First-principles data

HISS predicts that Ti$_{2}$W$_{2}$GeSi in P4mm has an average DOS within approximately ±0.2 eV of the Fermi level of 0.461 states/eV per atom.
rSCAN gives intermetallic Ni$_{2}$AuAl in P4/mmm (remark: doubtful: the average over energy may be far from the value at the Fermi level itself, and can even change the other way) an average DOS within approximately ±0.2 eV of the Fermi level of 0.358 states/eV per atom.
rVV10 predicts that the magnesium platinum zinc silicide Mg$_{3}$Pt$_{2}$ZnSi$_{2}$ in P3m1 has an average DOS within approximately ±0.2 eV of the Fermi level of 0.295 states/eV per atom.
HSE06 gives the zirconium titanium gold nitride Zr$_{2}$TiAuN in P4/mmm (on the lattice of Zr2VAuN) an average DOS within approximately ±0.2 eV of the Fermi level of 0.299 states/eV per atom, a spin polarisation in the vicinity of the Fermi level of -10.01 % and a max. atomic spin moment m$_{s}$ of 0.554 μB.
optPBE-vdW predicts that intermetallic HfTaW$_{2}$Mo$_{4}$ in P4/mmm has an average DOS within approximately ±0.2 eV of the Fermi level of 0.588 states/eV per atom.
LDA predicts that intermetallic RhAl$_{3}$ in Pm$\bar{3}$n has an average DOS within approximately ±0.2 eV of the Fermi level of 0.174 states/eV per atom.
SCAN+rVV10 gives intermetallic Mg$_{2}$ScAg in P4mm (on the lattice of Mg2ScCu) an average DOS within approximately ±0.2 eV of the Fermi level of 0.510 states/eV per atom and a mean carrier speed at the Fermi energy of 6.173 10⁵ m/s.
r2SCAN gives intermetallic LuMo$_{5}$ in P4/mmm an average DOS within approximately ±0.2 eV of the Fermi level of 0.728 states/eV per atom.
PBEsol gives the lanthanum gold arsenide LaAuAs in P3m1 an average DOS within approximately ±0.2 eV of the Fermi level of 0.682 states/eV per atom, a mean carrier speed at the Fermi energy of 3.625 10⁵ m/s, a Hill shear modulus of 42.28 GPa, an E$_{VRH}$ of 109.7 GPa, a second-order elastic constant C$_{11}$ of 174.3 GPa and a second-order elastic constant C$_{12}$ of 74.24 GPa.
HSE06 predicts that intermetallic VNi$_{5}$ in F$\bar{4}$3m has an average DOS within approximately ±0.2 eV of the Fermi level of 0.500 states/eV per atom, a Hill shear modulus of 103.8 GPa, an E$_{VRH}$ of 269.9 GPa, a second-order elastic constant C$_{11}$ of 344.9 GPa, a second-order elastic constant C$_{12}$ of 164.4 GPa and a second-order elastic constant C$_{44}$ of 114.0 GPa.
PBEsol predicts that MgAg2Al2 in C2/m (+2.4% biaxial strain in the (001) plane) has an average DOS within approximately ±0.2 eV of the Fermi level of 0.239 states/eV per atom and a direction-averaged in-plane stress σ$_{ip}$ (positive for tension) of 2.165 GPa.
LDA predicts that intermetallic Cu$_{5}$In in C2/m has an average DOS within approximately ±0.2 eV of the Fermi level of 0.309 states/eV per atom.
OFR2 gives the zirconium nitride Zr$_{3}$N$_{2}$ in R$\bar{3}$m (+2.4% uniaxial strain along [1-100]) an average DOS within approximately ±0.2 eV of the Fermi level of 0.476 states/eV per atom.
PBEsol gives Pd4ZnCuAl2 in Cmmm an average DOS within approximately ±0.2 eV of the Fermi level of 0.302 states/eV per atom.
rVV10 predicts that PtTi$_{2}$S$_{3}$Se$_{3}$ in P3m1 has an average DOS within approximately ±0.2 eV of the Fermi level of 0.237 states/eV per atom, a Hill shear modulus of 24.21 GPa, an E$_{VRH}$ of 60.73 GPa, a second-order elastic constant C$_{11}$ of 125.2 GPa, a second-order elastic constant C$_{12}$ of 35.54 GPa and a second-order elastic constant C$_{13}$ of 20.04 GPa.
r2SCAN predicts that ordered AgSi$_{0.5}$Sn$_{0.5}$ in P4/mmm (on the lattice of Ag2GaSn) has an average DOS within approximately ±0.2 eV of the Fermi level of 0.339 states/eV per atom, a direction-averaged Drude plasma frequency of 8.554 eV, an ab-plane unscreened plasma frequency of 8.988 eV, a Drude plasma energy ħω_p along the c axis of 7.613 eV, a direction-averaged resistivity scaling figure of merit (ρ$_{0λ}$) of 8.948 10⁻¹⁶ Ω m² and an in-plane ρ$_{0}$ × λ (⊥ c) of 8.079 10⁻¹⁶ Ω m².
HSE06 gives intermetallic BaCdSn in Imm2 an average DOS within approximately ±0.2 eV of the Fermi level of 0.134 states/eV per atom.
SOGGA gives the calcium rhodium nickel germanide CaRhNiGe$_{2}$ in I$\bar{4}$m2 (on the lattice of CaRhNiSi2) an average DOS within approximately ±0.2 eV of the Fermi level of 0.566 states/eV per atom.
HSE06 gives intermetallic SrMgIrGa in R3m an average DOS within approximately ±0.2 eV of the Fermi level of 0.518 states/eV per atom.
r2SCAN gives the gold cobalt tin sulfide Au$_{2}$CoSnS$_{4}$ in I$\bar{4}$2m an average DOS within approximately ±0.2 eV of the Fermi level of 0.619 states/eV per atom.
LAK predicts that intermetallic BaY$_{3}$Pd in Pm$\bar{3}$m has an average DOS within approximately ±0.2 eV of the Fermi level of 1.329 states/eV per atom.
WC predicts that intermetallic ReFePd in P3m1 (on the lattice of ReFeNi) has an average DOS within approximately ±0.2 eV of the Fermi level of 0.910 states/eV per atom and a mean carrier speed at the Fermi energy of 4.043 10⁵ m/s.
HSE06 gives the zirconium vanadium carbide Zr$_{3}$VC$_{4}$ in Cmmm an average DOS within approximately ±0.2 eV of the Fermi level of 0.232 states/eV per atom, a Hill shear modulus of 190.8 GPa, an E$_{VRH}$ of 458.0 GPa, a Voigt-Reuss-Hill Poisson ratio ν$_{VRH}$ of 0.200, an aggregate compressional wave velocity V$_{P}$ of 8.810 km/s and a polycrystalline transverse sound velocity of 5.395 km/s.
LDA predicts that intermetallic VZn$_{3}$Cu$_{2}$ in P4/mmm has an average DOS within approximately ±0.2 eV of the Fermi level of 0.426 states/eV per atom.
LDA predicts that In$_{2}$GaAsBi$_{2}$ in Imm2 (on the lattice of In2GaAsSb2) has an average DOS within approximately ±0.2 eV of the Fermi level of 0.104 states/eV per atom.
HSE06 gives intermetallic YCu in P6$_{3}$/mmc (on the lattice of YPt) an average DOS within approximately ±0.2 eV of the Fermi level of 0.899 states/eV per atom, a spin polarisation in the vicinity of the Fermi level of 28.07 % and a max. atomic spin moment m$_{s}$ of 0.157 μB.
WC gives Nb$_{3}$VSi$_{2}$C$_{2}$ in P3m1 an average DOS within approximately ±0.2 eV of the Fermi level of 0.408 states/eV per atom.
v2-sregTM gives the chromium indium boride Cr$_{2}$InB$_{2}$ in Cmmm (+1.5% uniaxial strain along [010]) an average DOS within approximately ±0.2 eV of the Fermi level of 0.729 states/eV per atom.
PBEsol predicts that the lanthanum palladium copper germanide La$_{2}$PdCuGe$_{2}$ in P$\bar{6}$m2 (+2.4% uniaxial strain along [1-100]) has an average DOS within approximately ±0.2 eV of the Fermi level of 0.718 states/eV per atom, a strain energy per atom of 4.013 meV atom⁻¹ and a uniaxial stress σ (positive in tension) of 2.407 GPa.
r2SCAN-L gives intermetallic V$_{2}$Os in P$\bar{3}$m1 an average DOS within approximately ±0.2 eV of the Fermi level of 0.557 states/eV per atom.
r2SCAN gives the zirconium niobium selenide ZrNbSe$_{4}$ in I$\bar{4}$m2 an average DOS within approximately ±0.2 eV of the Fermi level of 0.484 states/eV per atom, a direction-averaged Drude plasma frequency of 2.518 eV, an ab-plane unscreened plasma frequency of 2.871 eV, a Drude plasma energy ħω_p along the c axis of 1.596 eV, a direction-averaged resistivity scaling figure of merit (ρ$_{0λ}$) of 28.90 10⁻¹⁶ Ω m² and an in-plane ρ$_{0}$ × λ (⊥ c) of 22.47 10⁻¹⁶ Ω m².
rMS-RPBEl predicts that the vanadium chromium carbide VCrC in P3m1 has an average DOS within approximately ±0.2 eV of the Fermi level of 0.559 states/eV per atom and a mean carrier speed at the Fermi energy of 3.570 10⁵ m/s.